DFT results

When a complex of N substituting for O and Hf substituting for Y in cubic Y$_{2}$O$_{3}$ (space group No. 206) (charge -1, spin 1/2, on the Y site with 6 O at a mean 2.28 Å, about C1 symmetry, nucleus: O with 4 Y at 2.22 to 2.29 Å, 4.16 Å from the atom with the most spin) is calculated with PBEsol on HSE06 geometries, the isotropic ¹⁷O HFCC is -14.1 MHz, the ¹⁷O dipolar hyperfine coupling T (A∥ = a$_{iso}$ + 2T) is -2.85 MHz, the C$_{Q}$(¹⁷O) is -0.88 MHz and the Voronoi spin population of the atom is 0.058 electrons. We ran harmonic transition-state theory on rev-vdW-DF2 on the reaction Ti(N(CH3)2)2Cl2* → Ti(N(CH3)2)2Cl* + Cl* on Si/Ti-terminated Ti5Si3(0001) (remark: this method missed its lab check on barriers; the program warned about an electronic state; the barrier may be far too high, as the path may not begin at the reactant's lowest pose; it probably has a faster way to split) and found that its log10 of the forward rate coefficient in s⁻¹ at 200 °C is 8.1, its log10 of the forward rate coefficient in s⁻¹ at 300 °C is 8.9, its log10 of the forward rate coefficient in s⁻¹ at 400 °C is 9.4, its common logarithm of the rate constant of the back reaction in s⁻¹ per site, at 300 °C and unit coverages is -3.8 and its reactive sticking coefficient at 300 °C (log10) is 0.0.